Simulation summary

F$_3$Sn (Fm-3m, no. 225) was studied in HSE06, where its HSE06 conduction-band complexity factor equals 4, its smallest principal electron effective mass (HSE06) equals 0.52 mₑ, its largest principal electron effective mass (HSE06) equals 0.52 mₑ, its smallest HSE06-calculated vertical energy difference between the electron band and the next band near the CB edge equals 2.61 eV, its assured Fermi surface complexity factor for electrons from HSE06 equals 4 and its assured conduction-band density of states effective mass at the HSE06 level equals 1.30 mₑ.